Calculated properties

Calculations on B2 ScCu [Pm-3m] with r2SCAN+rVV10 yield a bulk modulus of 99 GPa.
With r2SCAN+rVV10, we obtain for AgIn$_3$As$_2$S$_2$ [P-4m2, tetragonal] a bulk modulus of 61 GPa.
Calculations on TbCrTeO$_6$ [P-31c, trigonal] with r2SCAN+rVV10 yield a bulk modulus of 169 GPa.
Calculations on TaNb$_2$B$_4$ [Immm, orthorhombic] with DFT-r2SCAN yield a bulk modulus of 291 GPa.